According to r2SCAN+U, Sr2CrNbO6 (Fm-3m) has a magnetic polarization J of 0.00 T. According to r2SCAN, Ba2InOsO6 (Fm-3m) has a magnetic polarization J of 0.00 T and a ferromagnetic stabilization energy relative to the lowest competing magnetic order of -33 meV per magnetic atom. According to r2SCAN+U, Sr2MnZrO6 (Fm-3m) has a magnetic polarization J of 0.00 T.